DFT results

| Formula | Symmetry | System | Theory | Remark | Result |
|---|---|---|---|---|---|
| amorphous InGaZnO4 generated with a cooling rate of 270 K/ps | - | Zn atom (bonded to 6 O; to 5 O without the defect; 2.98 Å from the defect) at interstitial H (charge -1; as H on metal; nearest metals Ga at 1.6 Å, Ga at 2.2 Å, In at 2.2 Å, Ga at 2.8 Å and Zn at 3.0 Å) | HSE06 on r2SCAN geometries | such values missed their lab check; a learned potential made the glass; usually not the lowest form at this charge | quadrupole coupling C_Q of ⁶⁷Zn 24.5 MHz |
| m-HfO2 | - | Co atom occupying a Hf lattice site, charge +1, spin 1, about C1 symmetry, nucleus: O with 1 Co at 1.97 Å and 2 Hf at 2.36 to 2.37 Å, 1.97 Å from the atom with the most spin | PBEsol on HSE06 geometries | a lower, rearranged state exists; the ground state is unsure; another electronic state than HSE06's | isotropic ¹⁷O hyperfine coupling a -12.0 MHz; axial ¹⁷O hyperfine coupling b (A∥ = a + 2b) -32.2 MHz; quadrupole coupling eQVzz/h of ¹⁷O -2.78 MHz; net spin on the atom (in its Voronoi cell) 0.513 electrons |
| CH3NC(CH3)NC/Ru(10-15) adsorption system | - | - | RPBE//rev-vdW-DF2 | the same calculation in rev-vdW-DF2 missed its lab check | formation energy (against CH4(g), NH3(g) and H2(g)) 5.28 eV |
| w-Al0.67Sc0.33N(0001) capacitor (Al(111) electrodes, shorted, V = 0) | - | 8 cation planes thick, ordered alloy with zigzag chains of the rarer cation, fcc Al strained to fit the film, abrupt single-domain model, with 2/3 N added for each outermost cation at its top interface, polarized toward the top interface | PBEsol on r2SCAN+rVV10 geometries | the same calculation in HSE06 missed its lab check; an electrode reconstructed | electron barrier (interface that the polarization points away from) 0.71 eV; electron barrier (interface that the polarization points toward) 0.72 eV; hole barrier (interface that the polarization points away from) 2.16 eV; hole barrier (interface that the polarization points toward) 2.15 eV |
| the gas-phase reaction Cu(acac)(PH3) → Cu(acac) + PH3 | - | acac: acetylacetonato | CCSD(T)//PBE0-D3(BJ) | - | bond dissociation enthalpy at 298 K 131.6 kJ/mol |
| gas-phase reaction P(NEt2)3 → P(NEt2)2 + NEt2 | - | - | r2SCAN-D4//PBE0-D3(BJ) | not checked against measurements | bond dissociation enthalpy at 298 K 242.1 kJ/mol |
| HfSi2 | Cmcm, #63 | V_Hf-V_Si divacancy | r2SCAN meta-GGA | not checked against measurements; a lower path may exist | migration volume (along a) 1.9 Å³; Vineyard attempt frequency (along a) 35 THz; magnitude of the saddle's imaginary frequency (along a) 2.4 THz |
| freestanding (10-10)-oriented film of wurtzite GaN (P63mc, 6 cation layers thick) | - | 2×1 slab, coverage of 1 NH3 per 33 Å² on each face | r2SCAN+rVV10 | not checked against measurements | polar displacement in the film's middle as a share of the bulk's (along the bulk's direction) 100 %; polar displacement of the cations relative to the anions in the film's middle (in-plane magnitude) 0.642 Å; polar displacement of the cations relative to the anions in the film's middle (out-of-plane magnitude) 0.000 Å |
| amorphous SiO2 surface with an OH density of 4.1 nm⁻² | - | (cyclopentadienyl)trimethoxohafnium adsorbed on a full inhibitor layer of (dimethylamino)trimethylsilane (bound by SiMe3(NMe2) + H* → SiC3H9* + C2H7N; 2.8 per nm²), A = 1.45 nm² per cell | HSE06-D3(BJ)//r2SCAN+rVV10 | not checked against measurements; one patch of a glass that a learned potential made; the slab has a lower form | molecular adsorption energy (negative if bound) -0.77 eV |
| bare CoSi2(111), ending in a Si-Co-Si trilayer | - | intact adsorbed SiH2I2, coverage 0.91 per nm² | r2SCAN on r2SCAN+rVV10 geometries | at best metastable, as a reacted form is lower | work function with the adsorbate 4.45 eV |
| bare Mo(110) | - | reacted GaCl3 (split into Ga (on Mo) and 3 × Cl (on Mo)), coverage 0.89 per nm² | r2SCAN on r2SCAN+rVV10 geometries | other products may be lower | work function with the adsorbate 4.46 eV |
| substitutional Ni on one Al site 4.0 Å below the Al-terminated Al3Ti(110) surface | - | Ni displaced from the lattice site after relaxation | rev-vdW-DF2 | - | height of Ni above the clean surface's top atoms -3.97 Å; displacement of Ni from the lattice site 0.84 Å; distance from Ni to the nearest Al 2.39 Å; distance from Ni to the nearest Ti 2.73 Å; Bader charge of Ni -2.23 e; largest displacement of a host atom 0.10 Å |
| polar orthorhombic (Pca21) ZrO2 with Se on 6.25% of the anion sites | - | σ = 0, Zr32O60Se4 supercell | r2SCAN+rVV10 | not checked against measurements | lattice constant a 5.346 Å; lattice constant b 5.137 Å; lattice constant c 5.179 Å |
| a single Mo adatom on Ta(110) with Ag in a quarter of its top layer | - | - | RPBE | not checked against measurements; the added element's arrangement is assumed | hopping diffusion barrier in the easiest direction 1.140 eV; barrier for exchange with a surface atom 0.446 eV |
| a free-standing (100) film of 2 cation layers cut from rutile (P42/mnm) TiO2 | - | bare | r2SCAN+rVV10 | not checked against measurements; the film left that phase as it relaxed, and what it became depends on the search | excess stress per face along the cell's 2.95 Å edge (positive if tensile) 1.36 N/m; excess stress per face perpendicular to the cell's 2.95 Å edge (positive if tensile) 1.48 N/m; magnitude of the shear excess stress per face along the cell's 2.95 Å edge 0.03 N/m |
| indium zinc oxide (amorphous, 1 In per 1 Zn) | - | In atom (bonded to 5 O; 2.86 Å from the defect) at interstitial H (charge +1; as a hydroxyl; nearest metals Zn at 2.4 Å, In at 2.5 Å, Zn at 2.6 Å, In at 2.6 Å and In at 2.7 Å) | r2SCAN meta-GGA | not checked against measurements; a learned potential made the glass; without the cell's charged background, about 0.2 eV higher per unit of positive charge; with the core hole its sign may differ | initial-state In 1s binding-energy shift (relative to its element's mean in the defect-free film) -0.25 eV; initial-state In 1s binding-energy shift (relative to the same atom without the defect) -0.06 eV |
| amorphous multicomponent oxide with In, Ga and Zn cations in a mole ratio of 1:3:2 | - | O atom (bonded to 2 Ga and 1 Zn; 3.89 Å from the defect) at an O vacancy (charge 0; the missing O was bonded to 3 Ga; nearest metals Ga at 1.4 Å, Ga at 1.7 Å, Ga at 2.1 Å, Ga at 3.5 Å and Ga at 3.5 Å) | r2SCAN meta-GGA | such values missed their lab check; a learned potential made the glass; the sign means little, as η is near 1 | quadrupole coupling C_Q of ¹⁷O -4.87 MHz; field-gradient asymmetry η 0.95 |
| the gas-phase reaction SeMe(NEtMe) → SeMe + NEtMe | - | - | ωB97M(2)//PBE0-D3(BJ) | not checked against measurements | bond dissociation enthalpy at 298 K 209.0 kJ/mol |
| gas-phase ion-pair formation e⁻ + ZnMeCl → ZnMe⁺ + Cl⁻ + e⁻ | - | - | r2SCAN-D4//ωB97X-D3(BJ) | not checked against measurements | thermochemical threshold energy at 0 K 8.53 eV |
| 2H-WSe2 | P63/mmc, #194 | Re atom occupying a W lattice site, 2H polytype, at the measured lattice, charge +1, atom: Se with 1 Re at 2.51 Å and 2 W at 2.52 Å, 2.5 Å from the defect | r2SCAN meta-GGA | - | Bader charge of Se (ground state) -0.44 e; change in the Bader charge of Se (from the perfect crystal) 0.10 e |
| decomposition of surface-bound WOF3 to surface-bound WF3 and oxygen adatom on W(110) | - | - | harmonic transition-state theory on r2SCAN+rVV10//rev-vdW-DF2 | the same calculation in rev-vdW-DF2 missed its lab check on barriers; the barrier may be too low, as DFT didn't follow the whole path | log10 of the forward rate constant in s⁻¹ (200 °C) 5.6; log10 of the forward rate constant in s⁻¹ (300 °C) 6.8; log10 of the forward rate constant in s⁻¹ (400 °C) 7.7; log10 of the backward rate constant in s⁻¹ (300 °C, per site at unit coverages) 1.8 |
| Pd8Al21 | I41/a | - | RPBE//rev-vdW-DF2 | not checked against measurements; counts from a falsely ferromagnetic state of an element | harmonic free energy of formation at 200 °C -0.526 eV/atom; harmonic free energy of formation at 300 °C -0.524 eV/atom; harmonic free energy of formation at 400 °C -0.523 eV/atom |
| TiC | Fm-3m | W migration by the vacancy mechanism, on Ti's site, paired with a vacancy of Ti | r2SCAN meta-GGA | this method missed its lab check; a lower, disordered structure isn't counted; a lower path may be missing | activation energy of diffusion at a fixed vacancy concentration 5.60 eV |
| hydroxylated wurtzite ZnO(10-10) surface with 3.0 terminal OH, 3.0 bridging OH and 3.0 adsorbed H2O per nm² | - | band of the rock of OH2 bonded to Zn (mixed with the wag of OH2 bonded to Zn; bend of OH bonded to three Zn; 4 modes per cell), in-plane cell area of 1.3 nm² | DFT (PBEsol) | not checked against measurements | infrared intensity (per cell, field normal to the surface) 13 km/mol |
| diamond cubic Si | - | interstitial Al, N↑ − N↓ equivalent to 1 μB at q = +2 and 0 μB at q = +1 | DD-r2SCAN | such values missed their lab check | emission width at 0 K (electron capture at charge +2) 0.04 eV; emission width at 0 K (hole capture at charge +1) 0.04 eV |
| Si3N4 (amorphous) | - | reaction Si-N + H2 → Si-H + H-N of one molecule with one Si-N bond, representative scissile bond of 1.74 Å, attacked Si center 4-fold coordinated by N, departing N 3-fold by Si, angled 109° and 130° from that bond | PBE0-D3(BJ) on r2SCAN+rVV10 geometries | the same calculation in r2SCAN+rVV10 missed its lab check on reaction energies; a learned potential made the glass; the attacked bond doesn't fully break | reaction energy (from the free gas and the empty glass, negative if favourable) 1.32 eV |
| polar o-ZrO2 with 6.25% of the cations replaced by Bi and 1.56% of the O sites left vacant as compensation | - | fully relaxed, one Zr30Bi2O63 SQS, lowest unconstrained polarization switching pathway found for 32 f.u. | HSE06 on r2SCAN+rVV10 geometries | - | calculated band gap (at the transition state) 4.11 eV |
| an interstitial O2 molecule in amorphous In-Ga-Zn oxide (In:Ga:Zn = 2:1:1) | - | at a site beside a void where it rests at charge 0 as a triplet O2 molecule, with O bonded to no metal, and O bonded to no metal, Fermi level at the conduction band minimum, against O2 gas | r2SCAN meta-GGA | a learned potential made the glass; not checked against measurements, and a related check on crystals missed; without dispersion; one site in one model; in a larger cell the conduction band may take its electrons | formation energy (charge -2) 0.06 eV |
| gaseous AsH2(vinyl) | - | name: vinylarsine | ωB97X-D3(BJ) | - | As-H distance (center to ligand) 1.520 Å; As-C distance (center to ligand) 1.942 Å; C-As-H angle 96 degrees; H-As-H angle 92 degrees |
| P42/nmc-phase HfO2 with 3.12% O-site vacancies left uncompensated | - | lattice-matched to the (111) plane of the polar phase at -2% biaxial strain, in its own lowest-energy orientation, Hf32O62 supercell | DFT (PBEsol) | not checked against measurements; the tetragonal cell is distorted, and is tetragonal only on average | shortest edge of the pseudocubic cell 5.091 Å; middle edge of the pseudocubic cell 5.092 Å; longest edge of the pseudocubic cell 5.242 Å |
| OH⁻ attack on a GeH(SiH3)(OH)-SiH3 cluster representing SiGe with Ge–Si bond rupture in aqueous medium | - | associative pathway, 3 additional explicit waters, etchant concentration 1 mol/L | ωB97M-V/SMD//B3LYP-D4 | this method missed its lab check | electronic energy of the product complex relative to the separated reactants -56.6 kJ/mol |
| amorphous Al2O3 with 7.2 OH per nm² | - | C atom (bonded to 3 C) of intact adsorbed benzaldehyde, coverage 0.90 per nm² | PBEsol ΔSCF on r2SCAN+rVV10 geometries | not checked against measurements; one small patch, and a learned potential made the glass; the surface is metastable, as it has a lower form; less sure, as electrons probably drifted into a level that the hole pulls down | core-level C 1s binding-energy shift (relative to C bonded to 3 C in gaseous benzaldehyde) 0.02 eV |